{"compound": "5-layer stack of BN in Ab Ca Ab Bc Cb stacking", "system": "sites lettered from the bottom, anions in capitals", "method": "rev-vdW-DF2", "remark": "not checked against measurements", "unit-cell parameter frozen at the single-layer value [Å]": 2.509, "binding energy per interface between layers [meV/Å²]": 21.27, "electrostatic potential offset between vacuum plateaus (top minus bottom) [mV]": 146.5, "2D electric polarization along the upward surface normal [pC/m]": 1.297}